Calculated properties

DFT (LDA) predicts that two-layer HfS2 in antiparallel alignment with one layer translated half the way from AbC AcB to AbC BaC stacking (under +4% biaxial strain, stacking listed bottom to top, anions in uppercase) (remark: not checked against measurements) has a stacking energy with respect to AbC AcB of 11.52 meV per unit cell and a vertical separation between the closest atomic planes of neighboring layers of 3.001 Å. rev-vdW-DF2 gives CuO adsorbed on Cu(111) (remark: this method missed its lab check) an adsorbate binding energy (negative = attractive) of -4.02 eV and a formation energy (reference species: Cu(s), H2O(g), H2(g)) of 1.60 eV. r2SCAN+rVV10 gives (cyclopentadienyl)tris(dimethylamido)hafnium adsorbed on a full inhibitor layer of trimethylamine (bound by NMe3 → C3H8N* + ½ H2; 3.2 per nm²) on clean Ru(0001) surface (simulation cell cross-section 1.57 nm²) a d_min(H_molecule–H_inhibitor) of 2.09 Å, a precursor Hf height relative to the top of the undisturbed layer (highest heavy atom) of 3.4 Å and a Q_Bader(adsorbate) of -0.02 e. r2SCAN+rVV10//rev-vdW-DF2 gives the reaction Al(CH3CH(CH2)CH3)2(EtCp)* → Al(CH3CH(CH2)CH3)2* + (EtCp)* on Al-terminated RuAl(100) (remark: the same calculation in rev-vdW-DF2 missed its lab check; no saddle, and the path may rise further) an Ea along the proposed path (from the adsorbed reactant) of 0.09 eV and an Ea,app along the proposed path (gas-phase reactant as reference) of -1.78 eV. PBEsol (partly with r2SCAN force constants) + T-matrix and Boltzmann transport gives substitutional selenium in α-Ge (1e20 neutral defects per cm³ at 300 K, in the relaxation time approximation) (remark: the same calculation in r2SCAN missed its lab check; rough, as its electronic state depends on the k-points; the host's gap nearly or wholly closes in this functional; the force constants are rough) a phonon frequency at 50% cumulative lattice thermal conductivity of 0.99 THz and a phonon mean free path at 50% cumulative thermal conductivity of 600 nm. DLPNO-CCSD(T)/CBS//B3LYP-D4 plus ωB97M-V/SMD solvation gives the reaction CH3C(O)OOH + Ge(OH)2(GeH3)2 → CH3COOH + Ge(OH)2(GeH3)(OGeH3) in aqueous solution (1 M undissociated species in pure water, implicit solvent only) (remark: checked against only a few measurements) a Gibbs free energy of reaction at 25 °C of -386.4 kJ mol⁻¹. PBE0-D3(BJ) gives gaseous PhMe a shortest C-H bond length of 1.080 Å, a maximum C-H bond length of 1.09 Å, a shortest C–C bond of 1.390 Å and a maximum C-C bond length of 1.50 Å. r2SCAN+rVV10 predicts that one NH3 molecule in organosilicate glass (SiCOH) with CH2 as a quarter of its bridges (modelled as Si32C16O48H32) (at one cell's bottleneck, centred 1.67 Å from the nearest atom of the undisturbed glass, closest contact H to O 2.08 Å, at the transition state) (remark: the glass is a bond-switching model) has a net Bader charge on the molecule of 0.01 e, a bond length (maximum over the molecule's bonds) of 1.022 Å, a largest shift in position of a host atom of 0.55 Å and a strain energy E_strain of the host glass of 0.16 eV. DFT-r2SCAN predicts that an interstitial hydrogen atom paired with silicon-site zirconium in alpha-quartz O2Si in P3221, no. 154 (charge -1, atom: Zr with 1 H at 1.92 Å and 4 O at 1.96 to 2.00 Å, part of the defect) has a Zr Bader charge q (ground state) of 2.55 e. transition-state theory on RPBE//r2SCAN+rVV10 gives the reaction BH3(g) → BH2* + H* (dissociative adsorption; BH2 goes to the As atom and H to the Si atom) at the two atoms of one dimer (bare Si and bare As) on clean Si(001)-2×1 (2.36 nm² cell) (remark: r2SCAN+rVV10 missed its lab check on barriers; a barrierless path may exist; a higher saddle may lie on the way; the adsorbed state is at another site; the saddle may be that of another motion) a log10 k_ads→TS (k in s⁻¹) at 400 °C of 4.6, a log10 k_ads→TS (k in s⁻¹) at 600 °C of 6.5, a log10 k_ads→TS (k in s⁻¹) at 800 °C of 7.8 and a log10 k_ads→TS (k in s⁻¹) at 1000 °C of 8.6. HSE06 on r2SCAN geometries gives an In atom (neighbours O at 2.12, 2.13, 2.14, 2.15, 2.27 and 2.32 Å; nearest metal Ga at 3.18 Å; 4.86 Å from the defect) at an O vacancy (charge +1; the missing O was bonded to 2 In and 1 Zn; nearest metals Zn at 1.9 Å, In at 2.0 Å, In at 2.0 Å, Ga at 3.3 Å and Zn at 3.6 Å) in a-InGaZnO4 cooled at a rate of 3 × 10¹² K/s (remark: not checked against measurements; a learned potential made the glass; this method's Ga and In couplings were 30 to 70% too small in two measured radicals; the isotropic part lacks core polarization; this form is never the stable one in HSE06) a ¹¹⁵In isotropic hyperfine coupling constant of 134 MHz, an A_min(¹¹⁵In) (hyperfine principal value of smallest magnitude) of 128 MHz, an intermediate-magnitude principal value of the ¹¹⁵In hyperfine tensor of 129 MHz and a principal hyperfine parameter Aii of ¹¹⁵In (largest in magnitude) of 144 MHz. HISS gives F at an interstitial site in amorphous In-Zn oxide (In:Zn = 1:2 at. ratio) (site where it relaxes to a fluoride ion in the -1 charge state, d(F–Zn) = 2.03 Å, d(F–In) = 2.33, 2.36 Å, EF = EC, μ_F = ½E(F2)) (remark: a learned potential made the glass; not checked against measurements; one site in one model) an E_form, charge state -1 of -3.55 eV. CCSD(T)//ωB97X-D3(BJ) gives gaseous RuBr2(CO) (name: dibromo(carbonyl)ruthenium) (remark: not checked against measurements; a ground state's spin is unsure) an adiabatic ionization potential of 8.99 eV. HSE06 on r2SCAN+rVV10 geometries predicts that the 180° polarization domain wall on the (010) plane of orthorhombic HfO2 (space group No. 29, Pca2_1) (with the tetragonal pattern reversed and the polar layers shifted by half a cell, strained across the polar axis by +1.5% along a and 0% along b) (remark: not checked against measurements) has a calculated band gap (of a single domain, on the supercell's k-mesh) of 6.11 eV, a calculated band gap (with the walls, on the supercell's k-mesh) of 5.37 eV, an E_VBM − E_VBM(single domain) of 0.50 eV and a conduction band offset relative to a single domain of -0.24 eV. binary-encounter-Bethe (BEB) theory on Hartree-Fock orbitals with an ωB97M-V threshold predicts that gaseous TiOI2 (name: diiodooxotitanium) (remark: not checked against measurements; Hartree-Fock's electronic state may differ from DFT's) has a total ionisation cross section σ_ion for 10 eV electrons of 0.0177 Å², a total ionisation cross section σ_ion for 12 eV electrons of 0.970 Å², a total ionisation cross section σ_ion for 15 eV electrons of 3.49 Å², a total ionisation cross section σ_ion for 20 eV electrons of 7.19 Å², a total ionisation cross section σ_ion for 30 eV electrons of 11.3 Å² and a total ionisation cross section σ_ion for 50 eV electrons of 13.9 Å². RPBE//rev-vdW-DF2 predicts that the reaction Al(EtCp)Cl* → Al(EtCp)* + Cl* on Al/Co-terminated CoAl(110) (remark: the barrier may be too low, as DFT didn't follow the whole path) has a transition-state energy relative to the adsorbed reactant of 1.20 eV. DFT-HSE06 predicts that the oxygen vacancy paired with oxygen-site nitrogen in hexagonal La2O3 (energetically preferred configuration in each charge state) (remark: the supercell may bias an open shell's anisotropy; not checked against measurements) has a strain derivative of the formation energy in charge state 0 under tensile biaxial strain in the (001) plane of -126 meV/% and a formation energy change per unit tensile strain under [100] uniaxial stress, defect charge 0 of -21 meV/%. PBE0-D3(BJ) predicts that the gas-phase reaction AlH2(NH2) → AlH2 + NH2 has an Al-N internuclear distance to the outgoing ligand in the undissociated reactant of 1.766 Å, a Σ(Wiberg-Mayer bond orders) to the leaving ligand of 1.02, a k_rel (relaxed force constant) of the bond undergoing dissociation of 396 N/m, a net Bader charge on the leaving group in the reactant of -0.80 e and an unrelaxed electronic dissociation energy of 461 kJ mol⁻¹. ωB97M-V//ωB97X-D3(BJ) gives the gas-phase dissociation Ta(SiMe3)Cl4⁺ (rearranged) → TaCl4⁺ + SiMe3 (remark: not checked against measurements) a 0 K dissociation energy of 2.28 eV. ωB97M-V//ωB97X-D3(BJ) predicts that the gas-phase dissociation SiH3SiH⁻ → SiH⁻ + SiH3 (remark: not checked against measurements) has a 0 K dissociation energy of 3.07 eV. a mean-field microkinetic model on RPBE//rev-vdW-DF2 (worse than guessing on published processes) gives thermal-mode ALD Mo on Mo(110) (precursor: MoO2F2, co-reactant: NH3) (doses: 10 Pa for 2 s then 100 Pa for 10 s, with 5 s purges) (remark: this model missed its lab check; saturation is unsure, as dense layers rebuild the surface; no growth of Mo; that may be false, as this functional puts deposition too far uphill) a net Mo deposition per ALD cycle at 100 °C of 0.00 atoms/nm², a net Mo deposition per ALD cycle at 200 °C of 0.00 atoms/nm², a net Mo deposition per ALD cycle at 300 °C of 0.00 atoms/nm² and a net Mo deposition per ALD cycle at 400 °C of 0.00 atoms/nm². PBE0-D3(BJ) on r2SCAN+rVV10 geometries gives the reaction Si-CH3 + HF → Si-F + CH4 of one molecule with one Si-CH3 bond in organosilicate glass (SiCOH) with two methyl groups to three Si (modelled as Si27C18O45H54) (at one 1.83 Å bond picked as typical, with the attacked Si bonded to 3 O and 1 C, and the leaving C to 3 H and 1 Si at angles of 110°, 110° and 113° to the bond) (remark: barely checked against measurements; the glass is a bond-switching model; probably about 0.2 eV too low, to judge by coupled cluster on molecules) a saddle-point energy (isolated molecule + pristine glass taken as zero) of 1.53 eV and a transition-state energy above the molecule's lowest state beside the bond of 1.96 eV. DFT-HSE06 gives H_i near the a-Al2O3/a-InGa3Zn2O8 interface (0.6 Å from interface 1 in a-InGa3Zn2O8, bonded to 1 O for q = +1 and to 1 Zn for q = -1) (remark: one site in one model; one charge is only metastable; the glass itself may hold the carrier; its depth differs with its charge; this method missed its lab check) a (+1/-1) charge transition level above the a-InGa3Zn2O8 VBM of 3.63 eV, a (+1/-1) charge transition level below the CBM of amorphous InGa3Zn2O8 of -0.77 eV, a (+1/-1) charge transition level above the a-Al2O3 VBM of 3.38 eV and a (+1/-1) charge transition level below the CBM of amorphous Al2O3 of 2.06 eV. r2SCAN+rVV10 gives a short-circuited Ta(110)/Hf0.5Zr0.5O2(001)/Ta(110) capacitor with a polar Pca2_1 film (tFE = 8 cation layers, cation-ordered, Ta (bcc) strained to the FE, abrupt interfaces, single domain, P referenced to Fm-3m fluorite) (remark: not checked against measurements) an electrode ε2 (lower principal value, matched to film, tensile +) of -4.0 % and an electrode ε1 (higher principal value, matched to film, tensile +) of -2.2 %. PBEsol ΔSCF on r2SCAN+rVV10 geometries gives an O atom (in Cl2HMoO2; bonded to Mo) of reacted MoO2Cl2 (turned into Cl2HMoO2 (with H from the slab, on Si)) on hydrogen-passivated Si(110) surface with one H per outermost Si atom (surface concentration Γ = 0.80 nm⁻²) (remark: not checked against measurements; other products may be lower; less sure, as electrons probably drifted into a level that the hole pulls down) an O 1s binding energy shift relative to O bonded to Mo in gas-phase MoO2Cl2 of -2.55 eV. DD-PBE0 on HSE06 geometries gives C on O's site in β-Ga2O3 in C2/m (charge +3, spin 1/2, on the O site with 3 Ga at a mean 1.91 Å, about C1 symmetry) (remark: this charge is never the stable one) a total net spin on carbon atoms of 0.65 electrons, a total net spin on gallium atoms of 0.09 electrons and a total net spin on oxygen atoms of 0.26 electrons. ωB97M-V/SMD//B3LYP-D4 with 12 explicit outer waters predicts that the binding of H4SiO4 to [MoO2(OH)2(H2O)] in water to give [MoO2(H3SiO4)(OH)(H2O)2] (ligand, in any protonation state: silicate) (remark: not checked against measurements, and ωB97M-V/SMD's mean absolute error on binding constants is 1.8 log units) has a common logarithm of the reaction equilibrium constant at 25 °C of 4.0 and a standard free energy of reaction (ΔG°_r, 25 °C) of -22.6 kJ mol⁻¹. r2SCAN+rVV10 gives a freestanding Hf0.5Zr0.5O2 membrane with (001) faces and 2 cation layers, derived from the tetragonal P42/nmc polymorph (indices in the a, b, c = 3.6, 3.6, 5.2 Å setting, Hf/Zr alternating plane by plane, after adsorption of 2 H2O per side per 26 Å² cell) (remark: not checked against measurements; the film left that phase as it relaxed, and what it became depends on the search) a surface excess energy per unit area relative to the parent crystal and gaseous H2O at 0 K, averaged over both sides of -0.199 J/m^2 and a relative energy ΔE taking the bulk m-phase (P21/c) and isolated H2O at 0 K as zero of -64.4 meV per cation. RPBE-D3//r2SCAN+rVV10 predicts that Hf(OEt)4 adsorbed on hydroxylated α-Al2O3(0001), with 15.3 bridging OH per nm² (molecularly adsorbed at 0.73 per nm²) (remark: not checked against measurements; counts from the monomer, though the vapour can be largely dimers) has an electronic adsorption energy ΔE_ads, exothermic negative of -1.86 eV. LAK on r2SCAN geometries predicts that an O atom (bonded to 1 In and 2 Ga; 3.11 Å from the defect) at an O vacancy holding one H (charge +1; as H on metal; the missing O was bonded to 1 In and 2 Ga; nearest metals Ga at 1.9 Å, Ga at 2.0 Å, In at 2.3 Å, In at 3.3 Å and Ga at 3.5 Å) in a-InGaO (In:Ga = 1:2) (remark: such values missed their lab check; a learned potential made the glass) has a C_Q(¹⁷O) of 5.61 MHz. r2SCAN-D4/SMD//B3LYP-D4 with no outer waters and a literature proton hydration energy gives the aqueous half-reaction [Co(NH3)5(H2O)]³⁺ + e⁻ ⇌ [Co(NH3)5(H2O)]²⁺ (remark: the same calculation in ωB97M-V/SMD missed its lab check; the method's mean absolute error on like measurements is 0.26 V) a standard reduction potential vs. SHE of 0.10 V. harmonic transition-state theory on r2SCAN+rVV10//rev-vdW-DF2 predicts that *SiH3CH3 → *SiH2CH3 + *H on the Ni/Si-terminated NiSi(111) facet (remark: the same calculation in rev-vdW-DF2 missed its lab check on barriers) has a log10(k1/s⁻¹), forward step, T = 200 °C of 10.5, a log10(k1/s⁻¹), forward step, T = 300 °C of 10.7, a log10(k1/s⁻¹), forward step, T = 400 °C of 10.9, a common logarithm of the rate constant of the back reaction in s⁻¹ per site, at 300 °C and unit coverages of -0.3 and a log10 of the reactive sticking coefficient at 300 °C of -0.7.